With GGA-PBEsol, we obtain for ZrAuCuAl (F-43m) (keeping the ZrNiCuAl lattice) (remark: without LO-TO splitting) a highest zone-center phonon of 301 cm-1.
Calculations on In₂C₃N₆ (C2/m) (ε_[100] = -1.5%, uniaxial) with GW (G0W0@r²SCAN) yield a calculated band gap of 3.02 eV.
With r²SCAN+rVV10, we obtain for TaW₂B₆ (R-3m) a density of states within about 0.4 eV of the Fermi level of 0.306 states/eV per atom.
With MACE-MPA-0 (machine-learned potential), we obtain for La4PdAg3 (P4/mmm) (remark: without LO-TO splitting) a highest zone-center phonon of 93 cm-1.
With PET-OMAD-S+D3(BJ) (machine-learned potential), we obtain for RbMgCl₃ (rubidium magnesium chloride) (Pm-3m) ((110) plane strained biaxially by +1%) (remark: without LO-TO splitting) a highest zone-center phonon of 306 cm-1.
Calculations on scheelite-type calcium tungsten oxide with AM05 yield a mean electronic relative permittivity of 3.830, a long-wavelength refractive index (mean over directions) of 1.957 and a birefringence (extraordinary less ordinary index) of 0.017. Experimentally, it has an electronic permittivity of 3.65 (scheelite, in the basal plane), a refractive index of 1.918 (scheelite, at 589 nm) and a size of the birefringence of 0.016 (scheelite, at 589 nm, natural).
Calculations on ordered AuBr₀.₅I₀.₅ (P-42₁m) with HSE06+D3(BJ) (remark: without LO-TO splitting) yield a highest zone-center phonon of 239 cm-1.
Calculations on ordered In₀.₇₅Al₀.₂₅Bi (R3m) with LDA+SOC yield a volume of 35.7 Å³/atom.
Calculations on CaSnP2O8 (C2/m) with revTPSS (remark: doubtful: it includes the strain energy of another functional's geometry) yield a formation energy of -2.33 eV/atom.
With DD-r²SCANH, we obtain for GeS₂ (germanium(IV) sulfide) (Ibam) a calculated smallest direct gap of 3.918 eV.
Calculations on MgYAl4 (Immm) with WC (remark: doubtful: it includes the strain energy of another functional's geometry) yield a formation energy of -0.29 eV/atom.
Calculations on K₃SeO₄H (P-43m) with GGA-PBEsol yield a volume of 19.2 Å³/atom.